Within the learned potential PET-OMATPES, at its own relaxed structure and not DFT's, orthorhombic Ca3 Mg1 N3 Ni1 [Amm2] is found to have a volume in a learned potential, at its own relaxed structure of 17.04 Å³ per atom, a formation energy in a learned potential, at its own relaxed structures of -0.764 eV per atom and an energy above rivals in a learned potential, at its own relaxed structures of 108 meV per atom. tetragonal I1 Pd1 Th1 [P4/nmm] was studied in the learned potential PET-MAD, at its own relaxed structure and not DFT's, where its volume in a learned potential, at its own relaxed structure equals 30.02 Å³ per atom, its formation energy in a learned potential, at its own relaxed structures equals -0.943 eV per atom and its energy above rivals in a learned potential, at its own relaxed structures equals 225 meV per atom. orthorhombic Cd1 Hg1 I1 P1 [Pna21] was studied in the learned potential PET-MAD, at its own relaxed structure and not DFT's, where its volume in a learned potential, at its own relaxed structure equals 34.93 Å³ per atom, its formation energy in a learned potential, at its own relaxed structures equals -0.332 eV per atom and its energy above rivals in a learned potential, at its own relaxed structures equals 15 meV per atom. Ge5Te4I2 [Pm] was studied in the learned potential PET-MAD, at its own relaxed structure and not DFT's, where its volume in a learned potential, at its own relaxed structure equals 30.61 Å³ per atom, its formation energy in a learned potential, at its own relaxed structures equals -0.083 eV per atom and its energy above rivals in a learned potential, at its own relaxed structures equals 48 meV per atom.